Computed values

Nd11As12Se11 in Pm, along: 1 0 0 by r²SCAN+rVV10 -> ideal tensile strength (ITS) 4.2 GPa, critical tensile strain ε_c at peak stress 5 %